Simulation summary

S substituting for Ti at the coincidence interface of C54 TiSi2(001) with Ti-terminated TiN(111), one solute atom per 1.38 nm², matched at 7:19 surface cells, rotated by 4.2°, TiN strained by -3.1% and -3.6%, with a the shortest axis and c the longest / r2SCAN meta-GGA (remark: not checked against measurements; an idealized interface, with no sites tried inside the TiN; may not be fully relaxed; the host has moments that may be an artifact; the interface was relaxed in a higher electronic state; the conductor would break within itself first) / free-surface segregation energy E_seg^FS (solute on the TiN fracture surface, referenced to a substitutional site in bulk TiSi2, negative if bound): -6.53 eV
S substituting for Si at the coincidence interface of C54 TiSi2(001) with Ta-terminated WC-type TaN(0001), one solute atom per 1.38 nm², matched at 7:19 surface cells, rotated by 4.2°, TaN strained by -1.2% and -1.8%, with a the shortest axis and c the longest / r2SCAN meta-GGA (remark: not checked against measurements; an idealized interface, with no sites tried inside the TaN; the host has moments that may be an artifact; the conductor would break within itself first) / free-surface segregation energy from a substitutional site in bulk TiSi2 (negative if bound), solute on the TiSi2 fracture surface: -1.80 eV
manganese substituted for titanium at the coherent interface between C54-phase TiSi2(001) and oxygen-terminated alpha-quartz SiO2(0001), one solute atom per 0.59 nm², matched at 1:1 surface cells, rotated by 0.1°, SiO2 strained by -2.9% and -3.4%, with a the shortest axis and c the longest / r2SCAN meta-GGA (remark: not checked against measurements; an idealized interface, with no sites tried inside the SiO2; the fracture surfaces are metastable; the host has moments that may be an artifact; the conductor would break within itself first; the bare oxygen-rich face may have a lower form) / free-surface segregation energy from a substitutional site in bulk TiSi2 (negative if bound), solute on the TiSi2 fracture surface: -1.58 eV
P substituting for Si at the coincidence interface of C54 TiSi2(001) with Ru(0001), one solute atom per 0.79 nm², matched at 1:3 surface cells, rotated by 29.9°, Ru strained by 2% and 1.4%, with a the shortest axis and c the longest / r2SCAN meta-GGA (remark: not checked against measurements; an idealized interface, with no sites tried inside the Ru; the conductor would break within itself first) / free-surface segregation energy from a substitutional site in bulk TiSi2 (negative if bound), solute on the TiSi2 fracture surface: -0.42 eV